First-principles data

[DFT (PBEsol)] Si(100)-(2×1), with one OH and one H on each dimer, and every OH on the same side of the row, band of the O-H stretch of OH bonded to Si (3 modes per cell) at the reacting site before the step O-H* + HfCl4 → O-HfCl3* + HCl, 1.2 nm² cell: ω_harm (intensity-weighted mean) = 3675 cm⁻¹
[PBE0-D3(BJ)//ωB97X-D3(BJ)] the gas-phase dissociative ionization e⁻ + TeBr2 → TeBr⁺ + Br + 2 e⁻ (remark: not checked against measurements): thermochemical threshold at 0 K = 10.74 eV
[HSE06 hybrid DFT] lutetium molybdenum carbide Lu₂Mo₂C₃ in No. 12, structure optimized with r2SCAN, axes chosen so that a > c > b: ⟨v_F⟩ = 5.07 ×10⁵ m/s
[r²SCAN on HSE06 geometries] hexagonal GaN, point defect Nᵢ, charge +1, spin 1, about Cs symmetry, nucleus: Ga with 4 N at 1.96 Å, 2.91 Å from the atom with the most spin (remark: the isotropic part lacks core polarization; in a test radical the isotropic part was over 25% off the all-electron value): ⁶⁹Ga isotropic hyperfine coupling = -8.28 MHz, Ga-69 dipolar hyperfine constant A_dip (A∥ = A_iso + 2A_dip) = 0.66 MHz
[r²SCAN+rVV10] Hf₀.₅Zr₀.₅O₂:Y (Pca2₁, 12.5% cation-site substitution, 3.12% of O sites vacant for charge balance), (111)-oriented film, ε = -2% (biaxial), one Hf₁₄Zr₁₄Y₄O₆₂ special quasirandom structure, monodomain, x1 along the long cell axis, x3 along P referenced to fluorite (remark: not checked against measurements): clamped-film piezoelectric coefficient d33,f along the film normal = -2.41 pm/V
[r²SCAN+rVV10] polar orthorhombic (Pca21) HfO₂ with La on 3.12% of the cation sites and Nb on 3.12% of the cation sites, zero external stress, one Hf₃₀LaNbO₆₄ SQS supercell, one domain, index 1 for the long axis and 3 for the polar axis, pointing along P relative to fluorite (remark: not checked against measurements): piezoelectric coefficient d33 = -2.3 pm/V, piezoelectric coefficient d31 = -3.4 pm/V, piezoelectric coefficient d32 = -1.7 pm/V, piezoelectric coefficient d15 = -2.7 pm/V, piezoelectric coefficient d24 = 7.2 pm/V, d33,f (clamped film, along c) = -3.90 pm/V
[r²SCAN+rVV10] unpassivated Cu₂O(111) surface, etch step HCl(g) → Cl (on 1 Cu) + H (on 1 O) (HCl splitting its H-Cl bond, starting over Cu and O), 1.24 nm² slab model (remark: the surface is metastable, as it has a lower form; charges from the smooth valence density): sum of the Bader charges of the atoms from the gas phase (products adsorbed) = 0.09 e
[RPBE//rev-vdW-DF2] the reaction Al(N(CH3)2)3* + TiBr4* → Al(N(CH3)2)3Br* + TiBr3* on Al-terminated γ-TiAl(110) (remark: this method puts whole depositions too far uphill; may include the slab's own magnetism): energy of reaction with all species adsorbed separately = 0.28 eV
[RPBE] fcc Ni, Al_Ni–V_Ni complex, ground-state configuration along the migration path (remark: a rival form or path lies close; this method missed its lab check): algebraically smallest eigenvalue of P_ij, the elastic dipole tensor (positive if the crystal expands) = -3.0 eV, median of the three elastic dipole tensor eigenvalues (positive when the crystal tends to expand) = -2.4 eV, largest eigenvalue of the defect force-dipole tensor (positive when the defect expands the lattice) = -1.7 eV
[ωB97X-D3(BJ)] intermediate in the gas-phase formation of InHF₂ and BH₂F from InF₃ and BH₃ via ligand exchange, total spin 0, having both the existing and the new bonds: d(B–F) for the bond formed by the reaction = 1.48 angstrom, Mayer bond index of the B-F bond that the reaction creates = 0.74
[DFT (PBEsol)] tetragonal P42/nmc phase of HfO₂ in which zirconium replaces 25% of the cations and fills consecutive cation planes normal to the polar phase's a axis one at a time, Hf₂₄Zr₈O₆₄ periodic cell, no epitaxial constraint, relaxed lattice: shortest lattice parameter of the pseudocubic cell = 5.051 angstrom, intermediate pseudocubic lattice parameter = 5.051 angstrom, largest of the three pseudocubic cell lengths = 5.171 angstrom
[r2SCAN meta-GGA] non-crystalline In–Ga–Zn oxide with [In]:[Ga]:[Zn] = 3:1:1, In atom (bonded to 5 O; 3.85 Å from the defect) at an O vacancy (charge 0; the missing O was bonded to 1 In and 3 Zn; nearest metals In at 1.2 Å, Zn at 2.0 Å, Zn at 2.4 Å, Zn at 2.8 Å and Zn at 3.3 Å) (remark: such values missed their lab check, which had only other elements; a learned potential made the glass): ¹¹⁵In C_Q = -101 MHz, EFG tensor asymmetry = 0.81
[r²SCAN+rVV10//rev-vdW-DF2] the reaction Al(CH3CH(CH2)CH3)2(CH2CHCH2)* → Al(CH3CH(CH2)CH3)2* + CH2CHCH2* on Al/Co-terminated CoAl(110) (remark: the same calculation in rev-vdW-DF2 missed its lab check; no saddle, as the path falls straight to the products; the slab's lower magnetic state isn't used): peak energy of the proposed reaction pathway with respect to the gaseous reactant = -3.37 eV
[r²SCAN+rVV10//rev-vdW-DF2] SiHI2 adsorbed on Si-terminated CoSi2(111) precovered with 4.0 (Cp) per nm², lateral cell area: 1.49 nm² (remark: the same calculation in rev-vdW-DF2 missed its lab check on clean surfaces; the layer rearranges into a higher form than its reference, and a lower one may exist; an adsorbed state may be short-lived; the clean surface's cell may differ in width): change in adsorption energy relative to the clean surface (positive = weaker binding) = 1.62 eV
[HSE06 hybrid DFT] an In vacancy with added H near the interface of amorphous Al2O3 on amorphous In3GaZn2O8, 2.3 Å into the amorphous In3GaZn2O8 from interface 1 (remark: one site in one model; the glass itself may hold the carrier; the passivant doesn't stay bonded at the defect; the defect moves or rebonds away from this site; this method missed its lab check): (+2/+1) charge transition level above the VBM of amorphous In₃GaZn₂O₈ = 0.78 eV
[DFT-LDA] HfO₂:Sm (Pca2₁, 6.25% cation-site substitution, 1.56% of O sites vacant for charge balance), zero external stress, one Hf₃₀Sm₂O₆₃ SQS supercell, one domain, index 1 for the long axis and 3 for the polar axis, pointing along P relative to fluorite (remark: not checked against measurements): elastic constant C11 = 400 GPa, elastic constant C22 = 392 GPa, elastic constant C33 = 381 GPa, elastic constant C23 = 133 GPa, elastic constant C13 = 131 GPa, elastic constant C12 = 164 GPa
[rev-vdW-DF2] Pt_i (intralayer) in free-standing monolayer 1T-PtS₂ (remark: a further charge may be stable): stable charge state at midgap Fermi level = 0.00 e
[PBEsol on r²SCAN geometries] molybdenum silicide MoSi₂ in No. 139, Mo-site V at a (110) planar stacking fault (SF), one half-crystal displaced by 1/4[1-11] relative to the other (remark: not checked against measurements): segregation energy at the site closest to the fault plane (negative = bound) = -0.121 eV
[HISS] diamond-cubic Ge in Fd-3m, Sn on Ge's site next to interstitial H, net spin 0 μB at charge +1 and 1 μB at charge 0, in a metastable form at charge +1 (remark: one charge is never the lowest (negative U); the pair isn't bound at some charges; one charge would lose its carrier to a band; such values missed their lab check): Franck–Condon energy E_FC in final charge state +1, from the ground-state geometry of initial charge state 0 = 0.09 eV, mean number of phonons emitted (Huang–Rhys factor) on relaxing in charge state +1 from the charge 0 geometry = 8.3, effective phonon energy at charge +1, +1/0 configuration coordinate = 11 meV, Franck–Condon energy E_FC in final charge state 0, from the ground-state geometry of initial charge state +1 = 0.13 eV, mean number of phonons emitted (Huang–Rhys factor) on relaxing in charge state 0 from the charge +1 geometry = 9.8, effective phonon energy at charge 0, +1/0 configuration coordinate = 13 meV
[ωB97X-D3(BJ)] gaseous As(SH)2⁺, singlet, cation of: bis(sulfanyl)arsenic: As–S interatomic distance (central atom to ligand) = 2.120 angstrom, S-As-S bond angle = 97 degrees
[r²SCAN+rVV10] t-phase Hf₀.₅Zr₀.₅O₂ (P42/nmc) with 6.25% Sc (cation-site basis) and 1.56% compensating O vacancies (O-site basis), coherent with the (001) plane of the polar phase at 0% biaxial strain, in its own most stable orientation, one SQS supercell (Hf₁₅Zr₁₅Sc₂O₆₃) (remark: not checked against measurements): shortest lattice parameter of the pseudocubic cell = 5.040 angstrom, intermediate pseudocubic lattice parameter = 5.061 angstrom, largest of the three pseudocubic cell lengths = 5.241 angstrom
[HSE06-D3(BJ) on r²SCAN+rVV10 geometries] bilayer of α-In2Se3 (fourfold side up) on α-In2Se3 (fourfold side down) midway between AbBcA BaCcB and AbBcA CbAaC stacking, under a normal load of 4 GPa, stacking sequence read from the bottom, uppercase = anion (remark: not checked against measurements; a layer's own planes slip at some shifts, so it may keep its form only by symmetry; sensitive to the layer spacing, which this method didn't relax): energy (enthalpy) relative to AbBcA BaCcB stacking = 79.19 meV per unit cell
[ωB97M-V//ωB97X-D3(BJ)] the gas-phase dissociative electron attachment e⁻ + CrMe → Cr⁻ + CH3 (remark: not checked against measurements): thermochemical threshold at 0 K = 1.41 eV
[r²SCAN on r²SCAN+rVV10 geometries] Al₃O₃N glass, one H2 molecule, at the bottleneck of one simulation cell, within a ring of 5 Al, 1 N and 4 O, centered 1.59 Å from the nearest atom of the unperturbed glass, shortest contact H···O 1.40 Å (remark: not checked against measurements; a learned potential made the glass; for the intact gas, which may also react with the glass): gas permeation barrier, taken as the maximum insertion energy along the easiest path through the glass with respect to the free gas = 2.04 eV, diffusion activation energy E_D (maximum along the most favourable pathway through the glass, measured from the most stable site) = 1.88 eV
[HSE06 hybrid DFT] hafnium zirconium oxide HfZrO₄ in No. 7, point defect Nᵢ, polar orthorhombic phase, Hf and Zr in alternate (001) planes, charge 0, spin 1/2, about C1 symmetry, nucleus: O with 2 Zr at 2.10 to 2.37 Å and 2 Hf at 2.13 to 2.21 Å, 2.64 Å from the atom with the most spin: isotropic hyperfine interaction with the oxygen-17 nucleus = -10.4 MHz, ¹⁷O anisotropic hfi parameter (A∥ − a)/2 = -3.07 MHz, oxygen-17 quadrupole coupling constant (QCC) = -1.04 MHz, asymmetry parameter of the electric-field-gradient (EFG) tensor = 0.20, spin density integrated over the atom's Voronoi cell = 0.017 electrons, atomic s spin population ρ_s (PAW sphere) = 0.001 electrons
[B2GP-PLYP-D3(BJ)//ωB97X-D3(BJ)] the gas-phase ion-pair formation e⁻ + IrOF4 → IrF4⁻ + O⁺ + e⁻ (remark: not checked against measurements): thermochemical threshold at 0 K = 12.41 eV
[HSE06 on r²SCAN+rVV10 geometries] monoclinic (P21/c) Hf0.5Zr0.5O2 with uncompensated vacancies on 3.12% of the O sites, clamped to the polar phase's (111) plane at +2% biaxial strain, in its own lowest orientation, one quasi-random Hf16Zr16O62 cell (remark: not checked against measurements): calculated electronic band gap (counting any defect levels) = 1.91 eV
[detailed balance with unit sticking on rev-vdW-DF2] adsorbed SiCl₂ on Rh(111) (remark: this method missed its lab check on binding energies): log10 k_des(200 °C) in s⁻¹ = -18.5, log10 k_des(300 °C) in s⁻¹ = -12.4, log10 k_des(400 °C) in s⁻¹ = -8.1
[scalar-relativistic r²SCAN] single gas-phase pair of neutral K and Zr atoms, lowest electronic state found, relative to the separated-atom limit (remark: not checked against measurements): V(r = 0.25 Å) = 8207.0 eV, V(r = 0.3 Å) = 5403.5 eV, V(r = 0.35 Å) = 3771.2 eV, V(r = 0.4 Å) = 2635.3 eV, V(r = 0.45 Å) = 1872.9 eV, V(r = 0.5 Å) = 1374.8 eV
[RPBE//rev-vdW-DF2] cyclo-C(C)CCHCHCH adsorbed on Ir(111) (remark: the same calculation in rev-vdW-DF2 missed its lab check): formation energy relative to CH₄(g) and H₂(g) = 8.52 eV
[transition-state theory on rev-vdW-DF2//r²SCAN+rVV10] clean Ru(0001), reaction AlMe2(OiPr) → AlMe(OiPr)* + Me* (AlMe2(OiPr) = isopropoxodimethylaluminium) at a full inhibitor layer of butanethiol (bound by BuSH → C4H9S* + ½ H2; 5.7 per nm²), surface cell area 1.57 nm², p = 10 Pa (remark: not checked against measurements; an unconfirmed saddle; the inhibitors move aside, over an unknown barrier; with estimated vibrations): base-10 logarithm of the unimolecular rate constant from the adsorbed state in s⁻¹ at 250 °C = -13.2
[transition-state theory on rev-vdW-DF2//r²SCAN+rVV10 (no better than guessing on published processes)] Cu(111) (clean) vs. a-SiO₂ (4.1 OH nm⁻²), initial uptake of tetrakis(dimethylamido)zirconium after the inhibitor bis(dimethylamino)dimethylsilane (100 Pa; a full layer wherever it stays), precursor partial pressure 10 Pa (remark: this method missed its lab check on sticking probabilities; first steps on ideal surfaces, not a film's selectivity; one patch of a glass that a learned potential made; the slab has a lower form; this approach missed its lab check on selectivity; uptake on Cu(111) may be too high; uptake on SiO2 may be too high): log10 of the uptake rate ratio of Cu(111) to SiO₂ at 150 °C = 10.6, log10 of the uptake rate ratio of Cu(111) to SiO₂ at 250 °C = 9.3